| Compound | Case | Functional | Remark | Shortest bond from adsorbate Si to surface Si [Å] | Silicon–iodine bond length in the adsorbate [Å] |
|---|---|---|---|---|---|
| SiI adsorbed on Si-terminated NiSi2(111) precovered with 15.6 Si per nm² | 1.15 nm² cell | rev-vdW-DF2 | the surface itself rearranges | 2.41 | 2.49 |